Calculated properties

| Crystal | System | Theory | Remark | Defect-induced initial-state Ti 2p CLS of a single atom at 1.9 Å from the centre of the defect [eV] | Defect-induced initial-state Hf 4f CLS of a single atom at 2.2 Å from the centre of the defect [eV] | Defect-induced initial-state Hf 4f CLS of a single atom at 2.3 Å from the centre of the defect [eV] | Defect-induced initial-state Hf 4f CLS of a single atom at 2.4 Å from the centre of the defect [eV] | Defect-induced initial-state O 1s binding-energy shift for one atom 2.7 Å from the defect center (lower-valued of 2 site types at that distance) [eV] | Defect-induced initial-state O 1s binding-energy shift for one atom 2.7 Å from the defect center (higher-valued of 2 site types at that distance) [eV] |
|---|---|---|---|---|---|---|---|---|---|
| O-enriched TiN(001)/monoclinic HfO2(010)/TiN(001) heterostructure (O excess of 3.7 nm⁻²) | C on O's site (2.2 Å into the monoclinic HfO2(010) from the electrode's outer plane; nearest its centre are C at 0.0 Å, Ti at 1.9 Å and Hf at 2.2 Å) in a stack | PBEsol on r2SCAN geometries | atoms' shifts narrowly missed their lab check; one small model of the interface | -1.03 | -0.22 | -0.33 | -0.13 | -0.17 | -0.04 |